* VMo (Pm-3m): r²SCAN electron-phonon coupling constant λ 0.325, electrons' mean free path at 300 K 11.32 nm
* intermetallic TiMoAuAl (Pmmm): r²SCAN electron-phonon coupling constant λ 0.344, electrons' mean free path at 300 K 6.543 nm
* intermetallic Zr₇In (Fm3̄m): PBEsol (remark: doubtful) electron-phonon coupling constant λ 1.237, electrons' mean free path at 300 K 1.356 nm
* Co3NiSi8 (Pm-3m), +4.5% biaxial strain in the (110) plane: PBEsol electron-phonon coupling constant λ 0.448, electrons' mean free path at 300 K 8.928 nm
* MoW3 (P2/m), on the lattice of TiW3: r²SCAN electron-phonon coupling constant λ 0.290, electrons' mean free path at 300 K 17.01 nm
* intermetallic Ta₂RuAl (Immm), on the lattice of Mo2RuAl: PBEsol electron-phonon coupling constant λ 0.455, electrons' mean free path at 300 K 6.511 nm
* Sc2ZnIn (Fm-3m): r²SCAN electron-phonon coupling constant λ 0.204, electrons' mean free path at 300 K 6.326 nm
* Ta3Al2Si4 (C2), on the lattice of Mo3Al2Si4: r²SCAN electron-phonon coupling constant λ 0.131, electrons' mean free path at 300 K 32.03 nm
* ordered Mg₀.₇₅Cd₀.₂₅ (Pm3̄m): PBEsol electron-phonon coupling constant λ 0.332, electrons' mean free path at 300 K 18.27 nm
* Sc2Zn3Al (Cm): r²SCAN electron-phonon coupling constant λ 0.497, electrons' mean free path at 300 K 4.629 nm
* Heusler ScCu₂In: r²SCAN electron-phonon coupling constant λ 0.290, electrons' mean free path at 300 K 10.21 nm
* TiMo2NbC2 (Pm): r²SCAN electron-phonon coupling constant λ 0.372, electrons' mean free path at 300 K 6.741 nm
* tantalum titanium silicide (TaTiSi₂) (Amm2), on the lattice of ZrTiSi2: r²SCAN electron-phonon coupling constant λ 0.663, electrons' mean free path at 300 K 3.597 nm
* intermetallic NbTa₂ (Fd3̄m), on the lattice of ZrTa2: PBEsol electron-phonon coupling constant λ 0.864, electrons' mean free path at 300 K 1.689 nm
* ordered Hf₀.₅Zr₀.₅Si (Amm2), on the lattice of HfZrGa2: r²SCAN electron-phonon coupling constant λ 0.202, electrons' mean free path at 300 K 13.70 nm
* VSe (Pnma): PBEsol electron-phonon coupling constant λ 0.391, electrons' mean free path at 300 K 3.123 nm
* Ta2ZrMoP4 (Pmm2): r²SCAN (remark: doubtful) electron-phonon coupling constant λ 0.115, electrons' mean free path at 300 K 15.52 nm
* Ba2SrNa (Cmmm), on the lattice of Ba2SrCa: r²SCAN electron-phonon coupling constant λ 0.362, electrons' mean free path at 300 K 5.658 nm
* W2AgRh (Pmm2), on the lattice of W2IrRh: PBEsol electron-phonon coupling constant λ 0.478, electrons' mean free path at 300 K 5.256 nm
* intermetallic Ta₃Mo (Immm): PBEsol electron-phonon coupling constant λ 0.550, electrons' mean free path at 300 K 6.337 nm
* intermetallic YRhNi (Imma): r²SCAN electron-phonon coupling constant λ 0.411, electrons' mean free path at 300 K 4.405 nm
* Pd (Fm3̄m): r²SCAN electron-phonon coupling constant λ 0.394, electrons' mean free path at 300 K 7.693 nm
* hafnium titanium zirconium nitride (Hf₂TiZrN₄) (P2/m): r²SCAN electron-phonon coupling constant λ 0.901, electrons' mean free path at 300 K 3.357 nm
* intermetallic VCu (P2₁/m): PBEsol electron-phonon coupling constant λ 0.645, electrons' mean free path at 300 K 3.204 nm
* intermetallic Ag₅Al₃ (Cmmm): PBEsol electron-phonon coupling constant λ 0.275, electrons' mean free path at 300 K 17.39 nm
* V5In (Cmmm): r²SCAN electron-phonon coupling constant λ 0.488, electrons' mean free path at 300 K 2.882 nm
* Zr₄CN₃ (Cmmm): r²SCAN electron-phonon coupling constant λ 0.577, electrons' mean free path at 300 K 6.660 nm
* intermetallic MoAl₅ (P6̄2m): r²SCAN (remark: doubtful: two programs disagree under PBEsol) electron-phonon coupling constant λ 0.497
* ordered Mg₀.₅Zn₀.₅Ag (Fm3̄m): r²SCAN electron-phonon coupling constant λ 0.317, electrons' mean free path at 300 K 19.46 nm
* WMo3N4 (Pmm2): r²SCAN electron-phonon coupling constant λ 1.697, electrons' mean free path at 300 K 1.675 nm
* intermetallic MoRh₂ (Cmcm), on the lattice of MoPd2: PBEsol electron-phonon coupling constant λ 0.541, electrons' mean free path at 300 K 3.616 nm
* titanium carbide (Ti₃C₂) (C2/m): PBEsol electron-phonon coupling constant λ 0.221, electrons' mean free path at 300 K 9.581 nm